| crystal | symmetry | system | method | result | lab value |
|---|---|---|---|---|---|
| BeB₂O₄ | I-4, no. 82 | - | HSE06 | calculated band gap 8.76 eV | - |
| ScHf₂ZrC₂N₂ | R-3m, no. 166 | - | r²SCAN | G 188 GPa; Young's modulus of elasticity 447 GPa | - |
| Tl₃Y₅O₁₂ | Pba2, no. 32 | - | HSE06 | atomic volume 14.8 A^3/atom | - |
| MgScTa₂N₄ | P-3m1, no. 164 | - | r²SCAN | crystal density 9.58 g/cm³; E_compound − E_competing phases 30 meV/atom; DOS at E_F 0.29 per eV per atom | - |
| ordered Mg₀.₅Cd₀.₅Te₀.₇₅Se₀.₂₅ | C2, no. 5 | (30-1) surface | r2SCAN+rVV10 | surface energy 0.45 J/m2 | - |
| GdBi₁₁O₁₂(SO₃)₆ | P1, no. 1 | - | HSE06 | calculated minimum direct band gap 3.72 eV | - |
| V₅B₁₂ | R-3m, no. 166 | - | r²SCAN | G 257 GPa; Young's modulus of elasticity 586 GPa | - |
| ScZr2C3 | C2/m | - | PBEsol | atomic volume 12.6 A^3/atom | - |
| KTmZrSe₄ | Pnma, no. 62 | - | r2SCAN+rVV10 | energy cost of the most favourable interchange of two atoms of different species -0.22 eV | - |
| BiTaO4 | Pnna | - | HSE06 | calculated band gap 4.46 eV | BiTaO4 (phase not stated): band gap = 2.6 eV |
| Mn₂FeAl₄Si₂ | I4/mmm, no. 139 | (110) surface, no spin | r²SCAN | surface energy 2.21 J/m2 | - |
| antifluorite Be₂C | - | - | derived from a search for surface states (r2SCAN) | surface-to-bulk band gap ratio (semilocal DFT) 100 % | - |
| Fe₈Co₂Ge | C2/m, no. 12 | - | r²SCAN | B_0 169 GPa | - |
| Sc3TaN4 | Cmmm | - | r²SCAN | G 187 GPa; Young's modulus of elasticity 449 GPa | - |
| Sc₄Hf₃O₁₂ | P-1, no. 2 | (1-20) surface | r²SCAN | surface energy 1.24 J/m2 | - |
| In₂VO₄(PO₄) | Amm2, no. 38 | - | G0W0@r2SCAN | lowest direct QP gap from one-shot GW starting from r2SCAN 5.55 eV; minimum direct gap minus fundamental gap from G0W0 on top of r2SCAN 0.13 eV | - |